DFT results

compound, case, functional, shortest bond from adsorbate F to surface Pt [Å]
F adatom on a bare Pt(111) slab, coverage of 0.94 × 10¹⁴ cm⁻², vdW-DF2, 2.01